formula, case, method, remark, 0 K dissociation energy [eV]
gas-phase dissociation Cu(acac)(CO)⁻ → Cu(CO) + acac⁻, acac: acetylacetonato, ωB97M-V//ωB97X-D3(BJ), not checked against measurements; the ion is at best metastable, 1.73
gas-phase reaction SiHClI2⁻ → SiHI2 + Cl⁻, -, ωB97M-V//ωB97X-D3(BJ), not checked against measurements, 2.23